{"formula": "GaN (gallium nitride)", "case": "Tc dopant on a Ga site, charge +2, spin 1, about C3v symmetry, nucleus: N with 1 Tc at 1.92 Å and 3 Ga at 2.03 Å, 1.92 Å from the atom with the most spin", "xc": "r2SCAN on HSE06 geometries", "quadrupole coupling eQVzz/h of ¹⁴N [MHz]": 0.64, "net spin on the atom (in its Voronoi cell) [electrons]": 0.103}
{"formula": "Pca2₁ HfO2 with La on 6.25% and V on 6.25% of the cation sites", "case": "zero stress, single Hf28La2V2O64 SQS, homogeneous polarization switching via the tetragonal phase", "xc": "DFT (LDA)", "remark": "the same calculation in r2SCAN+rVV10 missed its lab check; the tetragonal structure is distorted; real films switch at far lower fields", "intrinsic coercive field from the path's steepest slope (forward) [MV/cm]": 10.5, "intrinsic coercive field from the path's steepest slope (backward) [MV/cm]": 11.3}
{"formula": "the bcc W(001) / 3.3 O atoms per nm² / bcc W(001) junction", "case": "listed from the bottom up, close-packed rows parallel", "xc": "DFT-r2SCAN", "remark": "an idealized interface", "net Bader charge per area of the O [e/nm²]": -4.1}
{"formula": "F_i defect in amorphous In-Ga-Zn oxide, cation ratio In:Ga:Zn = 2:3:1", "case": "EF − E_CBM = 0, Δμ = 0 with respect to ½F2", "xc": "DFT-r2SCAN", "remark": "a learned potential made the glass; not checked against measurements", "standard deviation over sites of the formation energy (charge -1) [eV]": 0.27}
{"formula": "the gas-phase abstraction Cu(P(CH3)3)(acac) + CH3 → Cu(P(CH2)(CH3)2)(acac) + CH4", "case": "acac: acetylacetonate", "xc": "ωB97X-D3(BJ)", "Hirshfeld charge on the Cu in the first product [e]": 0.46, "C-H distance (new bond in the second product) [Å]": 1.10, "C-H Mayer bond order (new bond in the second product)": 1.00, "Hirshfeld charge on the C in the second product [e]": -0.17}
{"formula": "Sn-O scission by HCl(aq) in Sn(CH3)(OH)2-OSn(OH)2CH3 (Sn-oxo resist cluster model)", "case": "3 additional explicit water molecules, 1 M preassociated etchant, incoming ligand binds to the metal first", "xc": "r2SCAN-D4/SMD//B3LYP-D4", "remark": "this method missed its lab check; the vibrations don't confirm a saddle; the metal has fewer neighbors than in many solids, so may react far more easily than its film; the metal may hold too few waters; ωB97M-V's barriers on metals are below measured ones; forms with a further bridge, which can be much lower, were left out", "Gibbs energy barrier at 25 °C (largest rise from the reactants or any minimum reached first) [kJ/mol]": 19.2, "log10 of the Eyring rate per bond in s⁻¹ (25 °C, 1 mol/L of preassociated etchant)": 9.4}
{"formula": "pristine Ta(110)", "case": "surface Ta atom (bonded to 10 Ta, and to W and 2 Cl of the adsorbate; level with the adsorbate-free surface's top heavy atom) beside the adsorbed product of the step WCl4* → WCl3* + Cl* (earlier: WCl5 dissociates at its bond to Cl), 0.81 nm⁻² coverage", "xc": "PBEsol ΔSCF on r2SCAN+rVV10 geometries", "remark": "its lab check passed, but had no case like this; the product may have lower forms", "core-level Ta 4f7/2 binding energy (from the Fermi level, calibrated to one measured line) [eV]": 22.08, "core-level Ta 4f7/2 binding-energy shift (relative to the substrate's own line) [eV]": 0.52}
{"formula": "gaseous Sn(acac)", "case": "name: (acetylacetonato)tin", "xc": "G0W0@ωB97X-D3(BJ)//ωB97X-D3(BJ)", "remark": "not checked against measurements", "binding energy of occupied level 13 (counted from the highest, with levels of like energy grouped) [eV]": 14.9, "binding energy of occupied level 14 (counted from the highest, with levels of like energy grouped) [eV]": 15.3, "binding energy of occupied level 15 (counted from the highest, with levels of like energy grouped) [eV]": 15.5, "binding energy of occupied level 16 (counted from the highest, with levels of like energy grouped) [eV]": 16.5, "binding energy of occupied level 17 (counted from the highest, with levels of like energy grouped) [eV]": 16.8, "binding energy of occupied level 18 (counted from the highest, with levels of like energy grouped) [eV]": 18.5}
{"formula": "the reaction CH3CH2I* → CH2CH2I* + H* on Rh(111) precovered with 1.9 acac per nm²", "case": "1.57 nm² cell, acac: acetylacetonate", "xc": "r2SCAN+rVV10//rev-vdW-DF2", "remark": "the same calculation in rev-vdW-DF2 missed its lab check on clean surfaces' barriers; the slab's lower magnetic state isn't used; the clean surface's cell may differ in width", "energy of the transition state less that on the clean surface, both relative to the gas [eV]": 0.91}
{"formula": "monoclinic HfO2", "case": "Lu_Hf–Ta_Hf center, charge +1, spin 1/2, about C1 symmetry, nucleus: Lu with 7 O at 2.15 to 2.33 Å, part of the defect, 2.33 Å from the atom with the most spin", "xc": "DD-PBE0 on HSE06 geometries", "remark": "the isotropic part lacks core polarization", "isotropic ¹⁷⁵Lu hyperfine coupling a [MHz]": -22.1, "axial ¹⁷⁵Lu hyperfine coupling b (A∥ = a + 2b) [MHz]": -0.73}
{"formula": "amorphous Ga2O3", "case": "Ga atom (with a share of the trapped electrons; neighbours O at 1.89, 1.96, 1.97 and 2.17 Å; nearest metal Ga at 2.78 Å; 1.66 Å from the defect) at an O vacancy (charge 0; the missing O was bonded to 3 Ga; nearest metals Ga at 1.4 Å, Ga at 1.7 Å, Ga at 2.5 Å, Ga at 3.3 Å and Ga at 3.4 Å)", "xc": "DFT-r2SCAN", "remark": "not checked against measurements; a learned potential made the glass; with the core hole its sign may differ", "initial-state Ga 1s binding-energy shift (relative to its element's mean in the defect-free film) [eV]": 0.41, "initial-state Ga 1s binding-energy shift (relative to the same atom without the defect) [eV]": 0.18}
{"formula": "β-Si3N4(0001) with 6.0 NH2/nm² and 6.0 NH/nm²", "case": "loss peak (mostly the scissor of NH2 bonded to Si) in the infrared difference spectrum (after less before, reacting groups only, field normal to the surface, 20 cm-1 line width) of the step N-H* + HfCl4 → N-HfCl3* + HCl, slab model with a cell area of 1.5 nm²", "xc": "r2SCAN+rVV10", "remark": "such values missed their lab check in r2SCAN+rVV10; the product may have lower forms", "harmonic wavenumber [cm-1]": 1532}
{"formula": "hexafluorobutadiene adsorbed on Si(100)-(2×1), with one F on each dimer atom", "case": "coverage 0.85 per nm², intact", "xc": "r2SCAN+rVV10", "remark": "not checked against measurements; at best metastable, as a reacted form is lower in r2SCAN+rVV10", "adsorption energy (negative if bound) [eV]": -0.45}
{"formula": "3C-SiC", "sg": "F-43m", "case": "Au on C's site, charge +1, no free-carrier scattering, 1e20 defects/cm³", "xc": "r2SCAN + T-matrix and Boltzmann transport", "remark": "this method missed its lab check on dopants that give free carriers; the defect's scattering is probably a little low; rough, as its electronic state depends on the k-points", "mean phonon-defect scattering rate from the force-constant change alone (2 THz) [ns⁻¹]": 0.20, "mean phonon-defect scattering rate from the force-constant change alone (3 THz) [ns⁻¹]": 1.3, "mean phonon-defect scattering rate from the force-constant change alone (4 THz) [ns⁻¹]": 6.0, "mean phonon-defect scattering rate from the force-constant change alone (6 THz) [ns⁻¹]": 130, "mean phonon-defect scattering rate from the force-constant change alone (8 THz) [ns⁻¹]": 170, "mean phonon-defect scattering rate from the force-constant change alone (12 THz) [ns⁻¹]": 130}
{"formula": "Si2H6* → SiH3SiH2* + H*, Co/Si-terminated CoSi(100), 3.2 Me-amd nm⁻² precoverage", "case": "1.56 nm² cell, Me-amd: N,N'-dimethylacetamidinate", "xc": "rev-vdW-DF2", "remark": "this method missed its lab check on clean surfaces' barriers; the layer rearranges into a lower form than its reference; the layer has a lower arrangement that the search missed", "reverse activation barrier from the separately adsorbed products [eV]": 0.14}
{"formula": "S diffusion along the coincidence interface of Cu(111) with two sheets of 2H-MoS2", "case": "19:12 coincidence cell, rotation angle 6.6°, MoS2 strained by -0.2% and -0.2%", "xc": "RPBE+D4", "remark": "the same calculation in r2SCAN missed its lab check; an idealized interface", "migration barrier of the pair of substitutional S and a vacancy on Cu sites (along [-101]) [eV]": 0.82, "migration barrier of the pair of substitutional S and a vacancy on Cu sites (along [1-21]) [eV]": 0.82}
{"formula": "Si-topped Ge(001)-2×1 surface, otherwise H-passivated", "case": "those unreacted Si-H bonds that were held in place (14 per cell) around the step Cl* + H* → HCl(g) (with both atoms from the first of two neighbouring top atoms that aren't dimerised (SiH-Cl and SiH-H); each site atom also has an outer H), slab model with a cell area of 2.6 nm²", "xc": "finite-field PBEsol", "remark": "not checked against measurements; the product may have lower forms; each bond is taken as a local mode", "summed infrared intensity of their stretches (after the step, field normal to the surface) [km/mol]": 206}
{"formula": "GaAs(110) (clean surface)", "case": "S atom (in F3S, which has no bond to the surface; bonded to 3 F) of reacted SF6 (split into F3S (with no bond to the surface) and 3 × F (on Ga)), 0.74 nm⁻² coverage", "xc": "PBEsol ΔSCF on r2SCAN+rVV10 geometries", "remark": "its lab check passed, but had no case like this; other products may be lower; less sure, as electrons probably drifted into a level that the hole pulls down; a charge-transfer final state, so the main line may lie higher; functionals disagree widely", "core-level S 2p3/2 binding energy (from the vacuum level of the adsorbate-free surface, calibrated to one measured line) [eV]": 174.06}
{"formula": "amorphous multicomponent oxide with In, Ga and Zn cations in a mole ratio of 4:2:3", "case": "O atom (bonded to 1 In and 2 Ga; to 2 In and 2 Ga without the defect; 3.05 Å from the defect) at an O vacancy (charge 0; the missing O was bonded to 2 In and 2 Zn; nearest metals Zn at 1.8 Å, In at 1.9 Å, Zn at 2.1 Å, In at 2.4 Å and Ga at 3.4 Å)", "xc": "LAK on r2SCAN geometries", "remark": "such values missed their lab check; a learned potential made the glass; the sign means little, as η is near 1", "quadrupole coupling C_Q of ¹⁷O [MHz]": -2.68}
{"formula": "rock-salt MgO", "case": "N_O–N_O center, charge +3, spin 1/2, about C2v symmetry, nucleus: O with 6 Mg at 2.09 to 2.12 Å, 2.83 Å from the atom with the most spin", "xc": "DFT-HSE06", "principal ¹⁷O hyperfine value (smallest in size) [MHz]": 0.50, "principal ¹⁷O hyperfine value (middle in size) [MHz]": 0.70, "principal ¹⁷O hyperfine value (largest in size) [MHz]": 0.93, "core-polarization part of the isotropic ¹⁷O hyperfine coupling [MHz]": -0.09}
{"formula": "Al(C2H5)3 adsorbate on the IrAl(110) slab with mixed Al–Ir termination and a pre-existing adlayer of 3.9 C2H5 units per nm²", "case": "periodic surface cell of 1.02 square nanometres", "xc": "optB88-vdW//rev-vdW-DF2", "remark": "the same calculation in rev-vdW-DF2 missed its lab check on clean surfaces; an adsorbed state may be short-lived; it may split as it lands; a bond is so stretched that an adsorbate may be little more than its pieces", "change in adsorption energy from the clean surface (positive if weaker) [eV]": 0.87}
{"formula": "TiB2", "sg": "P6/mmm", "case": "Be_B", "xc": "optB86b-vdW on r2SCAN geometries", "remark": "not checked against measurements; may not be converged with the cell's size", "solution energy (against bulk Be and bulk B) [eV]": 1.32}
{"formula": "BP (F-43m) with Ge replacing 1.56% of the P atoms (6.7×10²⁰ cm⁻³)", "case": "neutral dopants arranged periodically, fixed undoped r2SCAN cell, without spin-orbit interaction", "xc": "LAK on r2SCAN geometries", "remark": "not checked against measurements", "dopant scattering potential for holes (rms matrix element times cell volume, between states 0.60 Å⁻¹ apart and 0.33 eV from the band edge) [eV Å³]": 36}
{"formula": "gaseous MoCl2Br2", "case": "name: dibromodichloromolybdenum", "xc": "G0W0@ωB97X-D3(BJ)//ωB97X-D3(BJ)", "remark": "not checked against measurements", "binding energy of occupied level 13 (counted from the highest, with levels of like energy grouped) [eV]": 13.3, "binding energy of occupied level 14 (counted from the highest, with levels of like energy grouped) [eV]": 13.6, "binding energy of occupied level 15 (counted from the highest, with levels of like energy grouped) [eV]": 13.8, "binding energy of occupied level 16 (counted from the highest, with levels of like energy grouped) [eV]": 24.4, "binding energy of occupied level 17 (counted from the highest, with levels of like energy grouped) [eV]": 25.2}
{"formula": "O* on Mo(321) with 3.6 pre-adsorbed N(CH3)2* per nm²", "case": "periodic surface cell of 1.11 square nanometres", "xc": "rev-vdW-DF2", "net Bader charge on the adsorbate [e]": -1.11, "work function change on adsorption [eV]": 0.02, "highest harmonic wavenumber of the adsorbate [cm-1]": 490}
{"formula": "amorphous multicomponent oxide with In, Ga and Zn cations in a mole ratio of 4:1:1", "case": "In atom (bonded to 6 O; 3.68 Å from the defect) at an O vacancy with one H 2.9 Å away (charge -1; as H on metal; the missing O was bonded to 3 In and 1 Zn; the metals nearest to the vacant site are In at 1.9 Å, In at 2.1 Å, Zn at 2.2 Å, In at 2.2 Å and In at 3.6 Å)", "xc": "LAK on r2SCAN geometries", "remark": "such values missed their lab check, which had only other elements; a learned potential made the glass; it may ionize in a larger cell; metals trap two of the electrons, and in HSE06 such forms are almost never as stable as charge +1", "quadrupole coupling C_Q of ¹¹⁵In [MHz]": 114}
{"formula": "amorphous Ga-Zn-O with Ga:Zn = 1:2", "case": "Ga atom (bonded to 4 O; 2.52 Å from the defect) at interstitial H (charge -1; as a hydroxyl; nearest metals Zn at 2.4 Å, Zn at 2.4 Å, Ga at 2.5 Å, Zn at 2.9 Å and Zn at 3.1 Å)", "xc": "LAK on r2SCAN geometries", "remark": "such values missed their lab check; a learned potential made the glass; metals trap two of the electrons, and in HSE06 such forms are almost never as stable as charge +1; includes a lasting rearrangement of the glass", "quadrupole coupling C_Q of ⁷¹Ga [MHz]": -10.9}
{"formula": "α-In2Se3-like monolayer In2S3", "case": "lowest-energy 2×1 search result, polar form's cell, space group P1", "xc": "r2SCAN+rVV10", "remark": "not checked against measurements; only roughly relaxed, and may have returned to the polar or another known form", "energy relative to the polar form [meV per 5-atom cell]": -32.00, "magnitude of the electrostatic potential step across it [V]": 0.08, "thickness between its outer atomic planes [Å]": 6.01}
{"formula": "F at the coincidence interface of Ru(0001) with TiN(001)", "case": "one solute atom per 1.01 nm², matched at 16:11 surface cells, rotated by 4.3°, TiN strained by 3.1% and -0.2%", "xc": "RPBE", "remark": "the same calculation in r2SCAN missed its lab check; an idealized interface, with no sites tried inside the TiN", "Rice-Wang change in the work of separation per solute atom (negative if embrittling) (solute on the Ru fracture surface) [eV]": -1.50}
{"formula": "aqueous conversion of [Ge(H2PO4)(OH)(H2O)] (trigonal pyramidal, singlet, ligand bound by 1 phosphoryl O, protonated at phosphoryl O ×2) to [Ge(HPO4)(H2O)] (trigonal pyramidal, singlet, ligand bound by 2 phosphoryl O, protonated at phosphoryl O)", "case": "balanced by liquid water; ligand, in any protonation state: phosphate", "xc": "PBE0-D3(BJ)/SMD//B3LYP-D4 with no outer waters", "remark": "not checked against measurements", "standard Gibbs energy change at 25 °C [kJ/mol]": 26.9}
{"formula": "8-formula-unit perovskite BaZrO3 cell containing 2 Nd in place of Ba and 1 vacant Ba site", "case": "Pmm2 symmetry, lowest in energy of the configurations tested, relaxed at zero stress", "xc": "r2SCAN+rVV10", "remark": "not checked against measurements", "mean bond length of Nd [Å]": 2.539, "shortest bond of Nd [Å]": 2.418, "effective coordination number of Nd": 7.3, "largest displacement of Nd from its ideal site [Å]": 0.53, "mean bond length of Ba [Å]": 2.880, "shortest bond of Ba [Å]": 2.681}
{"formula": "gas-phase abstraction Ru(CH3)Cp(CO)2 + Cl → Ru(CH2)Cp(CO)2 + HCl", "xc": "collision theory for hard spheres 5 Å across", "remark": "not checked against measurements; no saddle was found, and the real rate may be far lower", "log10 of an upper bound on the rate constant in cm³ molecule⁻¹ s⁻¹ (100 °C, high-pressure limit)": -9.4, "log10 of an upper bound on the rate constant in cm³ molecule⁻¹ s⁻¹ (200 °C, high-pressure limit)": -9.3, "log10 of an upper bound on the rate constant in cm³ molecule⁻¹ s⁻¹ (300 °C, high-pressure limit)": -9.3, "log10 of an upper bound on the rate constant in cm³ molecule⁻¹ s⁻¹ (400 °C, high-pressure limit)": -9.3}